Simulation summary

compound & symmetry & system & method & remark & result & observed \\
\hline
KNa$_{2}$SbCl$_{6}$ & #146 & substitutional Sr impurity at the Na site (site 1 of 2), on 1 of 8 sublattice sites & r²SCAN & - & cell spin magnetic moment 1 μB; maximum atom-resolved spin moment 0.136 μB & - \\
Ta2O5 & Cmmm & Pd substituting for Ta, 1 in 8 & r2SCAN+rVV10 & - & calculated largest gap near E$_{F}$ 1.141 eV; calculated energy gap between occupied and unoccupied states 0.000 eV & undoped Ta2O5 (phase not stated): band gap 4.0 eV (approximate) \\
SnGe$_{2}$Si$_{13}$ & #8 & neutral Ge antisite on the Si site (site 3 of 9), supercell of 32 atoms & HSE06 & - & calculated largest gap near E$_{F}$ 0.719 eV; calculated energy gap between occupied and unoccupied states 0.719 eV & - \\
NbRhCoGa & F-43m & (110) surface, 4.3 Å film & r²SCAN & doubtful: it includes the strain energy of another functional's geometry & surface energy γ 2.11 J m-2 & - \\
Hf$_{2}$ZrNi & #62 & - & WC & doubtful: it includes the strain energy of another functional's geometry & E$_{f}$ -0.22 eV per atom & - \\
LaPt2Ge & Pnma & - & r²SCAN & - & DOS within ~0.4 eV of E$_{F}$ 0.331 states/eV per atom & - \\
V$_{8}$CdIr$_{7}$ & #107 & pair arrangement: intermediate & r²SCAN & doubtful & energy of the pair relative to the two isolated defects 0.515 eV & - \\
Zr$_{2}$Ta$_{2}$WC$_{5}$(100) & #12 & 18.4 Å thick film & HSE06 & - & DOS within ~0.2 eV of E$_{F}$ 0.209 states/eV per atom & - \\
AgZn$_{2}$BO$_{4}$(100) & #121 & 11.8 Å thick film & HLE17 & - & EA 6.29 eV & - \\
In7N3P3As & Cm & Pb substituting for In (site 3 of 7), 1 in 14 & r²SCAN & - & lattice parameter along the a axis 13.04 angstrom; unit cell dimension b 3.931 angstrom; unit cell dimension c 11.77 angstrom; mean nearest-neighbor distance d$_{NN}$ of the dopant site 2.271 angstrom; relative change in volume per atom 1.490 % & - \\
Au$_{6}$Cu & #123 & - & vdW-DF3-opt1 & - & DOS within ~0.4 eV of E$_{F}$ 0.271 states/eV per atom & - \\
Hf2PtS3Se3 & - & neutral S vacancy (site 2 of 3) in a sheet, 27-atom cell & HSE06 & - & ionisation energy 6.18 eV & - \\
TaFePt$_{2}$ & #123 & substitutional Ni impurity at the Fe site, on 1 of 8 sublattice sites & GGA-PBEsol & - & DOS within ~0.4 eV of E$_{F}$ 0.567 states/eV per atom; spin polarisation in the vicinity of the Fermi level -42.83 %; cell spin magnetic moment 5.434 μB; maximum atom-resolved spin moment 1.202 μB & - \\
Zr$_{2}$AuGe$_{2}$(100) & #127 & 3.4 Å thick film & GGA-PBEsol & - & DOS within ~0.2 eV of E$_{F}$ 0.854 states/eV per atom & - \\
Pd12AuSn3 & P4/mmm & neutral Pd vacancy (site 2 of 5), 32-atom cell, from the pure elements & r2SCAN+SOC & doubtful: it includes the strain energy of another functional's geometry & formation enthalpy 1.20 eV & - \\
La4Zn2In & R-3m & (0001) surface, 8.4 Å film & WC & - & DOS within ~0.2 eV of E$_{F}$ 1.440 states/eV per atom & - \\
YFeB & #129 & - & GGA-PBEsol & without LO-TO splitting & top zone-centre optical mode 585 cm⁻¹ & - \\
CuPtF$_{6}$ & #2 & - & GGA-PBEsol & - & maximum atom-resolved spin moment 0.653 μB & - \\
petedunnite (CaZnSi$_{2}$O$_{6}$) & #15 & substitutional In impurity at the Si site, on 1 of 8 sublattice sites & DD-r2SCANH & - & calculated energy gap between occupied and unoccupied states 4.349 eV; cell spin magnetic moment 1 μB; maximum atom-resolved spin moment 0.858 μB & - \\
MgV$_{4}$O$_{10}$ & #38 & - & GGA-PBEsol & - & DOS within ~0.4 eV of E$_{F}$ 0.232 states/eV per atom; spin polarisation in the vicinity of the Fermi level 82.47 %; maximum atom-resolved spin moment 0.531 μB & - \\
Ta$_{4}$FeP & #124 & neutral P antisite on the Fe site, 24-atom supercell, referenced to the pure elements & vdW-DF2 & doubtful: it includes the strain energy of another functional's geometry & formation enthalpy -1.21 eV & - \\
IrIn$_{6}$ & #123 & substitutional Ni impurity at the Ir site, on 1 of 4 sublattice sites & r²SCAN & - & ΔE$_{sub}$ 0.40 eV & - \\
tetragonal VIr & - & substitutional Pt impurity at the vanadium site, on 1 of 16 sublattice sites & r2SCAN+D3(BJ)-ATM & - & DOS within ~0.4 eV of E$_{F}$ 0.913 states/eV per atom; spin polarisation in the vicinity of the Fermi level 0.40 %; cell spin magnetic moment 2.967 μB; maximum atom-resolved spin moment 1.086 μB & - \\
CoPt$_{2}$(100) & #139 & 4.0 Å thick film & r2SCAN+rVV10 & - & magnetic moment per atom 1.09 Bohr magnetons per atom & - \\
SrMgGa$_{4}$(11$\bar{2}$0) & #187 & 11.0 Å thick film & HISS & - & work function 3.65 eV & - \\
Ba2TiSe4 & - & (100) film, about 7 Å thick (on the ordered crystal's own axes), with Te for the outermost Se & GGA-PBEsol & - & work function 4.32 eV & - \\
2H-VSe$_{2}$ & - & - & SCAN0 & - & maximum atom-resolved spin moment 1.368 μB & - \\
NbSe$_{2}$Br$_{2}$ & #12 & - & HSE06+D3 & - & calculated electronic band gap 1.89 eV & - \\
Co$_{2}$SnGe(001) & #14 & 13.4 Å thick film & GGA-PBEsol & - & DOS within ~0.2 eV of E$_{F}$ 0.835 states/eV per atom & - \\
ZrTi$_{3}$C$_{2}$Se$_{2}$ & #156 & - & PET-OMAD-S+D3(BJ) (machine-learned potential) & - & VRH shear modulus G 130.0 GPa; aggregate Young's modulus Y (VRH) 312.1 GPa; elastic constant C$_{11}$ 311.0 GPa; elastic constant C$_{12}$ 90.87 GPa; elastic constant C$_{13}$ 104.2 GPa; elastic constant C$_{33}$ 349.3 GPa & - \\
ullmannite-type IrBiS & - & - & PET-OMAD-S (machine-learned potential) & - & E$_{f}$ -0.32 eV per atom & - \\
YRh3P & I4mm & Pt substituting for Rh (12-fold site), 1 in 15 & AM05 & doubtful: it includes the strain energy of another functional's geometry & ΔE$_{sub}$ -0.29 eV & - \\